Computed values

- sinoite (Si2ON2), silicon-site vanadium: DD-RSH-CAM shortest V–O separation, defect charge +1 1.70 Å, off-center displacement of V (charge state +1) 0.03 Å, shortest V–O separation, defect charge 0 1.74 Å, off-center displacement of V (charge state 0) 0.09 Å, shortest V–O separation, defect charge -1 1.80 Å, off-center displacement of V (charge state -1) 0.17 Å
- (111)-oriented CoSi2–N–CoSi2 sandwich with Si-terminated CaF2-structure leads and 3.3 interlayer atoms per nm², sequence from the lowest layer up, close-packed rows parallel, top and bottom leads aligned: LAK + Landauer transport (remark: the same calculation in r2SCAN missed its lab check on sharp joins of pure metals; an idealized interface; may not be converged; a lower structure may exist) area-normalized resistance 1.45 fΩ m², electron reflection coefficient R (mean) 54.3 %, area-normalized Landauer conductance 0.3750 ×10¹⁵ S/m²
- free-standing fluorite (Fm-3m) CeO2(111) slab with 5 cation layers, each surface carrying 5 added H2O per 51 Å²: r²SCAN+rVV10 (remark: the same calculation in HSE06 missed its lab check; some molecules are loosely bound and turn easily; sensitive to the arrangement of H; the k-mesh can miss a band edge) ionisation energy from the bulk band edge (mean of both faces) 6.28 eV
- an O vacancy in a stack of amorphous HfO2 between W(110) electrodes with 6.2 more O per nm², 5.7 Å from the electrode's outer plane at interface 1, in the amorphous HfO2, at a site bonded to 4 Hf, 8.8×10¹³ per cm²: HSE06 (remark: one site in one model; includes another atom's leaving its site) change in the electrode's Bader electron count caused by the defect 0.81, smallest Hf-Hf separation across the vacancy 3.64 Å
- a-In–Ga–Zn–O with cation ratio In:Ga:Zn = 2:1:1, O atom (neighbours Zn at 1.95 Å (which has 4 O), In at 2.27 Å (4 O), In at 2.30 Å (6 O), In at 2.35 Å (6 O); 3.31 Å from the defect) at an O vacancy (charge +1; the missing O was bonded to 2 In and 1 Ga; nearest metals In at 2.0 Å, In at 2.1 Å, Ga at 2.8 Å, Zn at 3.7 Å and Ga at 3.8 Å): r2SCAN (remark: a learned potential made the glass; this form is never the stable one in HSE06) spin-up minus spin-down s-electron count in the atomic PAW sphere 0.005 electrons, p component of the local spin magnetization in the PAW sphere 0.052 electrons
- gas-phase abstraction reaction of H atoms with Ga(C2H5)3 to give Ga(C2H4)(C2H5)2 and H2: r²SCAN-D4//ωB97X-D3(BJ) (remark: the same calculation in ωB97M-V missed its lab check on activation energies) 298 K activation enthalpy for the doublet channel measured from the separated-reactant asymptote -16.7 kJ/mol
- gas-phase dissociative electron attachment e⁻ + Si(OEt) → Si⁻ + OEt: B2GP-PLYP-D3(BJ)//ωB97X-D3(BJ) (remark: not checked against measurements; a structure keeps a stray imaginary mode) thermodynamic threshold (T = 0 K) 3.30 eV
- the gas-phase dissociative ionization e⁻ + FeCl2(CO)3 → FeCl2(CO)2 + CO⁺ + 2 e⁻: ωB97M-V//ωB97X-D3(BJ) (remark: not checked against measurements; a ground state's spin is unsure) thermodynamic threshold (T = 0 K) 14.38 eV
- bare W(110), surface W atom (bonded to 10 W, and to Si of the adsorbate; level with the adsorbate-free surface's top heavy atom) beside reacted Si(OEt)4 (split into C6H15O3Si (on W) and C2H5O (on W)), coverage 0.88 per nm²: r²SCAN on r²SCAN+rVV10 geometries (remark: other products may be lower) ground-state q_Bader(W) 0.00 e, QTAIM charge of W in the presence of the core hole, including the hole's charge -0.67 e
- amorphous InGaZnO4 (a-InGaZnO4), O atom (bonded to 1 In, 1 Ga and 2 Zn; 3.44 Å from the defect) at an O vacancy (charge 0; the missing O was bonded to 3 In and 1 Ga; nearest metals In at 1.8 Å, In at 2.0 Å, In at 2.2 Å, Ga at 2.4 Å and Ga at 3.3 Å): LAK on r²SCAN geometries (remark: such values missed their lab check; a learned potential made the glass) ¹⁷O quadrupole coupling constant (C_Q) 0.24 MHz
- D513 Ni2Al3(11-20) roughened by 0.5 monolayer of its own atoms on random lattice sites, mean of 2 samples, 135 Å² surface cell: LAK + Boltzmann transport (remark: the same calculation in r2SCAN missed its lab check on pure metals) diffusivity of surface scattering, 1 - p (0 if perfectly specular) 0.857, ⟨Δρ·d⟩ per surface, average over current directions, thick film 27.07 μΩ cm nm, thickness-normalised excess resistivity Δρ·d for one surface of a thick film, current in the [0001] direction 32.49 μΩ cm nm, thickness-normalised excess resistivity Δρ·d for one surface of a thick film, current in the [1-100] direction 21.66 μΩ cm nm
- Co–Pt pair (neutral atoms, isolated), minimum-energy electronic state among those found: scalar-relativistic r²SCAN energy of the highest occupied orbital at an internuclear distance of 1.4 Å -4.36 eV, energy of the highest occupied orbital at an internuclear distance of 1.5 Å -4.28 eV, energy of the highest occupied orbital at an internuclear distance of 1.6 Å -3.76 eV, energy of the highest occupied orbital at an internuclear distance of 1.8 Å -3.89 eV, energy of the highest occupied orbital at an internuclear distance of 2 Å -4.25 eV
- wurtzite InN (space group P6_3mc, no. 186), H_N, q = +2, defect density 1×10²⁰ cm⁻³, without phonon-carrier scattering, orientational average: HSE06 (partly with r²SCAN force constants) + T-matrix and Boltzmann transport (remark: the same calculation in r2SCAN missed its lab check on dopants that give free carriers; the defect's scattering is probably a little low; rough, as an atom is too loosely held to be harmonic) phonon thermal conductivity at 300 K with defect-induced force-constant changes but no mass difference 41.2 W/(m·K)
- S/Mo(100) with 5.1 S atoms nm⁻² adsorbed on the originally clean surface, removal of one surface atom as Mo(g), cell area 0.79 nm²: RPBE//r²SCAN+rVV10 (remark: not checked against measurements; an upper bound; r2SCAN+rVV10's magnetism here may be an artefact) energy cost of removal at the easiest site found, with any ligands abstracted from the surface 6.01 eV
- the reaction CH* → C* + H* on Al/Co-terminated CoAl(110): harmonic transition-state theory on optB88-vdW//rev-vdW-DF2 (remark: the same calculation in rev-vdW-DF2 missed its lab check on barriers) log10 of the forward rate coefficient in s⁻¹ at 200 °C 3.8, log10 of the forward rate coefficient in s⁻¹ at 300 °C 5.4, log10 of the forward rate coefficient in s⁻¹ at 400 °C 6.6
- single Cl-for-O substitution in an amorphous oxide with cation composition In:Ga:Zn = 5:1:6, O site originally coordinated by four Zn atoms at 1.91, 1.93, 1.94 and 1.98 Å: HSE06 (relaxed in HSE06) (remark: a learned potential made the glass; not checked against measurements; one site in one model) (1+/1-) thermodynamic transition level below the conduction band edge -0.52 eV
- the aqueous cleavage of the Si-N bond of Si(NH2)3-NH2 (a cluster model of silicon nitride) by H3PO4, 3 further explicit waters, etchant at 1 mol/L, associative path: r²SCAN-D4/SMD//B3LYP-D4 (remark: this method missed its lab check) ΔG(isolated reactants → TS3) at 25 °C with the Si-O bond forming in TS3 -51.5 kJ/mol, G(INT4, adduct) − G(separated reactants) at 25 °C -85.2 kJ/mol, Gibbs free energy of the fourth transition state (Si-N bond cleavage) relative to the separated reactants at 25 °C -51.4 kJ/mol, G_rel of the product complex (25 °C, reference: infinitely separated reactants) -95.7 kJ/mol
- gaseous Ta(NEt)I2, name: (ethylimido)diiodotantalum: ωB97M-V//ωB97X-D3(BJ) (remark: not checked against measurements) adiabatic IE 7.54 eV
- a-SiBCN (8 at.% H, Si28B24N54C8H10 supercell), reaction Si-N + NH3 → Si-NH2 + H-N of one molecule with one Si-N bond, one representative bond, d(Si–N) = 1.75 Å, forming ∠Si–N–Si = 99° and 125°, attacked Si bound to 4 N, leaving N to 3 Si: r²SCAN on r²SCAN+rVV10 geometries (remark: barely checked against measurements; the glass is a bond-switching model; this glass's gap and easiest reactions may be those of defects; probably about 0.2 eV too low, to judge by coupled cluster on molecules; the attacked bond doesn't fully break) TS energy (relative to the isolated molecule and bare glass) 4.35 eV, reaction barrier measured from the molecule's most stable state beside the bond 4.74 eV
- D022 HfGa3 (space group I4/mmm), r2SCAN structure: LAK product of bulk resistivity and electron mean free path for current along a, with constant mean free path 14.5 ×10⁻¹⁶ Ω m², (ρ₀λ)_c, constant mean free path 16.4 ×10⁻¹⁶ Ω m², product of bulk resistivity and electron mean free path ρ_0λ (constant λ, conductivity averaged over directions) 15.1 ×10⁻¹⁶ Ω m²
- bare Ru(0001), reaction HfCpCl3 → C5H4Cl3Hf* + H* (by C-H scission; HfCpCl3 = trichloro(cyclopentadienyl)hafnium) at a full inhibitor layer of (dimethylamino)trimethylsilane (bound by SiMe3(NMe2) → SiC5H14N* + ½ H2; 1.9 per nm²), 1.57 nm² cell: rev-vdW-DF2//r²SCAN+rVV10 (remark: not checked against measurements; the inhibitors move aside, over an unknown barrier; the top may be a constrained point on the way into the layer) apparent activation energy relative to the separated reactants 0.40 eV, change in transition-state energy due to the inhibitor (inhibited − uninhibited, most favorable site on each) 2.38 eV
- Be–Pb pair (neutral atoms, isolated), collision: head-on, energy: CM frame, electronic state: lowest found: scalar-relativistic CCSD(T) (remark: not checked against measurements; lacks spin-orbit coupling, which matters here) minimum interatomic separation R_min in a collision at 1 eV 1.840 Å, minimum interatomic separation R_min in a collision at 3 eV 1.685 Å, minimum interatomic separation R_min in a collision at 10 eV 1.430 Å, minimum interatomic separation R_min in a collision at 30 eV 1.143 Å, minimum interatomic separation R_min in a collision at 100 eV 0.852 Å
- Cu (space group Fm-3m, no. 225), mode I cleavage on (100), cleaved between atomic layers spaced 1.79 Å apart: r2SCAN normal traction T_n at rigid opening δ = 0.15 Å 12.4 GPa, normal traction T_n at rigid opening δ = 0.3 Å 19.5 GPa, normal traction T_n at rigid opening δ = 0.45 Å 22.8 GPa, normal traction T_n at rigid opening δ = 0.6 Å 23.6 GPa, normal traction T_n at rigid opening δ = 0.8 Å 21.9 GPa, normal traction T_n at rigid opening δ = 1.05 Å 18.3 GPa
- gaseous TiF4(py), name: tetrafluoro(pyridine)titanium: binary-encounter-Bethe (BEB) theory on Hartree-Fock orbitals with an ωB97M-V threshold (remark: not checked against measurements; Hartree-Fock's electronic state may differ from DFT's) maximum total electron-impact ionization cross section 16.7 Å², electron energy at the peak of the ionisation cross section 99 eV